Crystal; Symmetry; System; Method; Remark; Result; expt.
NbF5 + SiH3N(CH3)2 → Nb(N(CH3)2)F4 + SiH3F (ligand exchange, gas phase); -; -; ωB97X-D3(BJ); -; "Nb-F distance (reacting bond in the first reactant) 1.87 Å; Nb-F Mayer bond order (reacting bond in the first reactant) 0.93; Hirshfeld charge on the Nb in the first reactant 1.16 e; Si-N distance (reacting bond in the second reactant) 1.72 Å; Si-N Mayer bond order (reacting bond in the second reactant) 1.11; Hirshfeld charge on the Si in the second reactant 0.34 e"; -
zinc-blende Si0.5Ge0.5; -; substitutional Pt impurity at the Si site (Pt_Si), ordered-alloy cell, N↑ − N↓ equivalent to 2 μB with defect charge 0 and 1 μB with defect charge -1; HISS; "the same atoms are lower as another defect; the spin is unsure; a lower electronic state was found; such barriers missed their lab check, and real ones can be far lower"; "Marcus capture barrier (electron capture at charge 0) 0.17 eV; Marcus capture barrier (hole capture at charge -1) 0.53 eV"; -
interstitial O atom in the vicinity of the a-Al2O3/a-InGaZnO4 interface; -; d = 1.5 Å from interface 1 into a-InGaZnO4, bonding: 1 O (q = +2), 1 Al + 1 Ga (q = -2); r²SCAN; "one site in one model; includes a wider rearrangement of the stack; not converged with the cell's size; its depth differs with its charge; the same calculation in HSE06 missed its lab check"; effective correlation energy U (charge 0) 0.45 eV; -
InN(0001) with H background coverage around the reaction site; -; "reaction NH3(g) + CH3* → NH2* + CH4(g) (exchange with a surface group; the molecule's H atom bonds to the surface group's C atom, and the rest of the molecule stays on the surface) at a surface In atom, 0.75 ML H coverage, H on an adjacent In, 1.30 nm² surface cell"; RPBE//r²SCAN+rVV10; not checked against measurements; "adsorption energy before reaction (negative if bound) -0.92 eV; reaction energy (from the separated reactants to the separated products) -0.65 eV; reaction energy (from the separated reactants to the adsorbed products, before desorption) -0.52 eV; desorption energy of the gaseous product -0.13 eV"; -
amorphous InGaZnO4 (cooled at 270 K/ps); -; "Zn atom (bonded to 5 O; 3.68 Å from the defect) at interstitial H (charge +1; as a hydroxyl; nearest metals Zn at 2.5 Å, Zn at 2.5 Å, In at 2.7 Å, Ga at 3.0 Å and Ga at 3.0 Å)"; HSE06 on r²SCAN geometries; "such values missed their lab check; a learned potential made the glass"; quadrupole coupling C_Q of ⁶⁷Zn 21.4 MHz; -
clean Mo(110) surface; -; "surface Mo atom (bonded to 10 Mo, and to N of the adsorbate; level with the adsorbate-free surface's top heavy atom) beside intact adsorbed trisilylamine, adsorbed at a surface density of 0.89 × 10¹⁴ per cm²"; PBEsol ΔSCF on r²SCAN+rVV10 geometries; "its lab check passed, but had no case like this; partly dissociated, with a bond stretched by over 18%; at best metastable, as a reacted form is lower"; "core-level Mo 3d5/2 binding energy (from the Fermi level, calibrated to one measured line) 227.82 eV; core-level Mo 3d5/2 binding-energy shift (relative to the substrate's own line) -0.08 eV"; -
HBr on an initially clean (110) surface of In0.5Ga0.5As; -; coverage 0.69 per nm², reacted: split into Br (on In) and H (on As), 1 Br-H bond opened; HSE06-D3//r²SCAN+rVV10; "the same calculation in r2SCAN+rVV10 missed its lab check; the alloy is an ordered stand-in; other products may be lower"; reactive adsorption energy from the gas (negative if exothermic) -1.43 eV; -
amorphous Si3N4 with 4.3 NH2 and 4.3 NH per nm²; -; "surface N atom (bonded to 3 H and Si; donating an H bond to N; 0.8 Å below the adsorbate-free surface's top heavy atom) beside intact adsorbed SiCl4, coverage 0.86 per nm²"; HSE06 ΔSCF on r²SCAN+rVV10 geometries; "its lab check passed, but had no case like this; one small patch, and a learned potential made the glass; the surface is metastable, as it has a lower form; a bond of the surface opens"; "core-level N 1s binding energy (from the vacuum level of the adsorbate-free surface, calibrated to one measured line) 404.37 eV; core-level N 1s binding-energy shift (relative to the substrate's own line) 3.30 eV"; -
H-transfer step from adsorbed CHNH to the Ir(111) surface, CHNH* → CNH* + H*; -; -; harmonic transition-state theory on rev-vdW-DF2; this method missed its lab check on barriers; "log10 of the forward rate constant in s⁻¹ (200 °C) 4.2; log10 of the forward rate constant in s⁻¹ (300 °C) 5.8; log10 of the forward rate constant in s⁻¹ (400 °C) 6.9; log10 of the backward rate constant in s⁻¹ (300 °C, per site at unit coverages) 3.7"; -
gaseous Si2Br6; -; name: hexabromodisilane; ωB97X-D3(BJ); -; "zero-point energy 0.261 eV; lowest harmonic wavenumber 17 cm-1; highest harmonic wavenumber 601 cm-1"; -
transition state of the gas-phase reaction HfI4 + Si(OH)3(Si(OH)3) → Hf(Si(OH)3)I3 + SiI(OH)3; -; "singlet path; second reactant: a molecular model of an oxygen vacancy, which is an Si-Si bond; surface modeled: silica"; ωB97X-D3(BJ); another of the model's groups binds in the highest saddle, which may lie too low; "Hf-I distance (breaking bond) 2.99 Å; Hf-I Mayer bond order (breaking bond) 0.45; Si-Si distance (breaking bond) 3.18 Å; Si-Si Mayer bond order (breaking bond) 0.10; Hf-Si distance (forming bond) 2.66 Å; Hf-Si Mayer bond order (forming bond) 0.81"; -
dissociation step *Ru(C2H5)(CO) → *Ru(C2H5) + *CO on the (10-15) facet of Ru; -; -; optB88-vdW//rev-vdW-DF2; the same calculation in rev-vdW-DF2 missed its lab check; activation barrier from the adsorbed reactant 0.15 eV; -
pristine (110) surface of NiAl; -; "reaction [C6H6N]* + Hf(NMe2)4 → NMe2* + [C6H6N]Hf(NMe2)3 (Hf(NMe2)4 = tetrakis(dimethylamido)hafnium) at a full inhibitor layer of aniline (bound by aniline → C6H6N* + ½ H2; 4.3 per nm²), 0.92 nm² supercell, gas pressure 10 Pa"; transition-state theory on rev-vdW-DF2//r²SCAN+rVV10; "not checked against measurements; an inhibitor lifts off the surface, over an unknown barrier; from a constrained structure, not a true saddle; its electronic state is in doubt; with estimated vibrations"; log10 of the rate constant of the reaction from the adsorbed state in s⁻¹ (250 °C) -36.4; -
scission of surface-bound COOH into surface-bound CO and OH on the Al/Rh termination of RhAl(110); -; -; rev-vdW-DF2; the saddle is mainly another motion than the bond's breaking; "C-O distance in the transition state (breaking bond) 1.39 Å; magnitude of the transition state's imaginary frequency (rigid slab) 53 cm-1; net Bader charge on the adsorbate in the transition state -0.41 e; zero-point correction to the forward barrier -0.04 eV"; -
formation of the NH2⁻ fragment ion from gas-phase WO(NH2)⁻ by neutral loss of WO; -; -; ωB97M-V//ωB97X-D3(BJ); "not checked against measurements; a ground state's spin is unsure"; dissociation energy at 0 K 4.51 eV; -
gas-phase reaction Ir(C2H4)2Cp → Ir(C2H4)Cp + C2H4; -; -; PBE0-D3(BJ); not checked against measurements; "reaction enthalpy at 298 K 211.3 kJ/mol; reaction entropy at 298 K and 1 bar 168 J/(mol K)"; -
gas-phase dissociative electron attachment e⁻ + AsMe2Ph → AsMe2⁻ + Ph; -; -; ωB97M-V//ωB97X-D3(BJ); not checked against measurements; thermochemical threshold energy at 0 K 2.58 eV; -
amorphous InGaO_x (In/Ga = 1/1); -; "Ga atom (neighbours O at 1.86, 1.87, 1.90, 1.94 and 2.22 Å; nearest metal Ga at 3.15 Å; 4.26 Å from the defect) at an O vacancy holding one H (charge 0; as H on metal; the missing O was bonded to 3 In; nearest metals In at 1.9 Å, In at 2.1 Å, Ga at 3.2 Å, In at 3.3 Å and In at 3.5 Å)"; r²SCAN; "not checked against measurements; a learned potential made the glass; it may ionize in a larger cell; this method's Ga and In couplings were 30 to 70% too small in two measured radicals; the isotropic part lacks core polarization; this form is never the stable one in HSE06"; "isotropic ⁶⁹Ga hyperfine coupling 105 MHz; principal ⁶⁹Ga hyperfine value (smallest in size) 101 MHz; principal ⁶⁹Ga hyperfine value (middle in size) 102 MHz; principal ⁶⁹Ga hyperfine value (largest in size) 113 MHz"; -
slab of Si(111) whose top-layer atoms are each capped with one H; -; etch step (*Si)GeHCl2 + HCl(g) → *SiH + GeHCl3(g) (HCl breaking the last Ge-Si back bond), A_cell = 1.15 nm²; HSE06-D3(BJ)//r²SCAN+rVV10; r2SCAN+rVV10 missed its lab check on barriers; "activation barrier (from the adsorbed state) 2.08 eV; transition-state energy (relative to the separated reactants) 1.81 eV; reverse barrier (from the adsorbed products) 2.00 eV"; -
a-TiO2 (4.1 OH/nm²); -; "H2 adsorbed on a full inhibitor layer of acetic acid (bound by AcOH + OH* → C2H3O2* + H2O; 4.1 per nm²), 1.46 nm² supercell, gas pressure 10 Pa"; transition-state theory on rev-vdW-DF2//r²SCAN+rVV10; "r2SCAN+rVV10 missed its lab check on layers' densities and losses; one patch of a glass that a learned potential made"; log10 of the equilibrium fractional coverage by the intact molecule, ignoring reactions (250 °C) -7.8; -
hydroxyl-covered MgO(111) with a starting bridging OH coverage of 13.1 nm⁻², after ligand exchange of 6.6 OH per nm² for Cl; -; 0.92 nm² slab cell; r²SCAN+rVV10; from a provisional projection; "mean Cl-Mg ICOHP (added Cl bonded to 3 Mg) -1.28 eV; mean Cl-Mg bond order ICOBI (added Cl bonded to 3 Mg) 0.15"; -
4H-SiC; -; substitutional Ga impurity at the C site (Ga_C), 2b site, CN = 4 (Si), d_avg = 1.88 Å; G₀W₀@r²SCAN + r²SCAN relaxation energies; "the host's gap may be too narrow; not converged with the cell's size; not checked against measurements"; transition level above valence band (0/-1) 1.79 eV; SiC (4H, P63mc): defect level above the valence band = 0.29 eV (for Ga, acceptor, Hall effect)
amorphous In-Ga-Zn oxide (In:Ga:Zn = 3:1:1); -; "O atom (bonded to 3 In; 2.67 Å from the defect) at interstitial H (charge +1; as a hydroxyl; nearest metals In at 2.6 Å, In at 2.6 Å, In at 2.8 Å, In at 2.9 Å and In at 3.1 Å)"; r²SCAN; "such values missed their lab check; a learned potential made the glass"; "quadrupole coupling C_Q of ¹⁷O 4.84 MHz; field-gradient asymmetry η 0.21"; -
acid dissociation [Ru(NH3)5(H2O)]²⁺ ⇌ [Ru(NH3)5(OH)]⁺ + H⁺ in water; -; -; ωB97M-V/SMD//B3LYP-D4 with 12 explicit outer waters; "this method missed its lab check; the method's mean absolute error on like measurements is 1.6 log units"; "pKa at 25 °C 9.6; standard Gibbs energy of reaction at 25 °C 54.9 kJ/mol"; -
Ag substituting for S in free-standing monolayer 2H-MoS2; -; -; r²SCAN+rVV10; -; most stable charge with Fermi level in mid gap 0.00 e; -
C-for-Si substitution in the near-interface region of SiO2 on polar-oriented 4H-SiC; -; 0.8 Å into the 4H-SiC from interface 1, the Si face, (0001), of 4H-SiC against SiO2, at a site bonded to 3 C + 1 O; HSE06; "one site in one model; its depth differs with its charge"; "net spin moment (charge state +1) 1 μB; length of the C atom's shortest bond, to C (charge state +1) 1.327 Å; intrinsic atomic orbital (IAO) charge of the C atom (charge state +1) -0.39 e; largest Hirshfeld spin of one atom, on C (charge state +1) 0.71 μB"; -
amorphous In-Zn oxide (In:Zn = 1:1); -; "Zn atom (neighbours O at 1.97, 1.97, 2.03 and 2.09 Å; H at 1.82 Å; nearest metal In at 2.90 Å; 1.82 Å from the defect) at interstitial H (charge 0; as H on metal; nearest metals Zn at 1.8 Å, Zn at 1.8 Å, Zn at 2.9 Å, Zn at 3.1 Å and In at 3.6 Å)"; r²SCAN; "a learned potential made the glass; this form is never the stable one in HSE06"; "net s spin on the atom (in its PAW sphere) -0.010 electrons; net p spin on the atom (in its PAW sphere) -0.005 electrons; net d spin on the atom (in its PAW sphere) 0.060 electrons"; -
In2AgNa3; #227; structure optimized with r2SCAN; r²SCAN + Boltzmann transport with a constant mean free path; "this method missed its lab check; may not be converged"; ordinary weak-field Hall coefficient at 295 K (negative if electron-like) 5.83 ×10⁻¹⁰ m³/C; -
TiN; Fm-3m; in compression along [110], other stresses relaxed; r²SCAN; past the first instability in r2SCAN; "transverse strain (along [001], at 26% compressive strain) 1.9 %; transverse strain (along [001], at 26.5% compressive strain) 2.0 %; transverse strain (along [001], at 27% compressive strain) 2.2 %; transverse strain (along [001], at 28% compressive strain) 2.7 %"; -
missing O atom with Cl added, near the boundary of amorphous SiO2 on amorphous InGaZnO4 (model 2); -; within non-crystalline InGaZnO4, 0.5 Å from interface no. 2; HISS; "one site in one model; the defect moves or rebonds away from this site; a lower structure may be missing; includes a wider rearrangement of the stack; not checked against measurements"; "binding energy (positive if bound) relative to a free Cl atom (Fermi level at the VBM of amorphous InGaZnO4) 0.05 eV; binding energy (positive if bound) relative to a free Cl atom (Fermi level at mid-gap of amorphous InGaZnO4) 1.82 eV; binding energy (positive if bound) relative to a free Cl atom (Fermi level at the CBM of amorphous InGaZnO4) 3.60 eV"; -
amorphous InZnO_x (In/Zn = 1/3); -; "O atom (bonded to 2 In and 2 Zn; 3.86 Å from the defect) at an O vacancy holding two H (charge +2; as one H on metal and a hydroxyl; the missing O was bonded to 1 In and 3 Zn; nearest metals Zn at 2.0 Å, Zn at 2.3 Å, Zn at 2.4 Å, In at 2.4 Å and Zn at 3.2 Å)"; r²SCAN; "not checked against measurements; a learned potential made the glass; without the cell's charged background, about 0.2 eV higher per unit of positive charge; with the core hole its sign may differ"; "initial-state O 1s binding-energy shift (relative to its element's mean in the defect-free film) -0.11 eV; initial-state O 1s binding-energy shift (relative to the same atom without the defect) 0.11 eV"; -
gaseous GeCl2(OH)2⁻; -; doublet, anion of: dichlorodihydroxygermane; ωB97X-D3(BJ); -; "highest Hirshfeld spin population on one Cl atom 0.18; Hirshfeld spin population on each hydroxo ligand 0.07"; -